Computed values

crystal	space group	system	theory	remark	ΔE_sub [eV]
BMg₂	P3̄m1, #164	Al_B, substituted fraction x = 1/18	r²SCAN	-	2.69
indium monosulfide	Pnnm, #58	Sb_S, substituted fraction x = 1/16	PBEsol	doubtful: it relaxed to a cell whose proportions differ from the given one's by over 8%	2.22
Al₃InN₇Sc₃	Cm, #8	Zr_Sc (site 3 of 3), substituted fraction x = 1/9	r²SCAN	-	1.41
ordered Hf₀.₅Zr₀.₅S₁.₅Te₀.₅	P2/m, #10	Sb_Hf (4-fold site), substituted fraction x = 1/4	LDA	doubtful: it includes the strain energy of another functional's geometry	3.88
SnSe	I4/m	Bi substituting for Sn, 1 in 12	PBEsol	-	0.77
Mo2CrMn3	R-3m	Ni substituting for Cr, 1 in 4	HSE06	-	-0.57
WZ indium arsenide	-	Au_In, substituted fraction x = 1/18	r2SCAN+D3(BJ)-ATM	doubtful	2.03
AlMgZr₆	P4/mmm, #123	Ga_Al, substituted fraction x = 1/4	r²SCAN	-	-0.12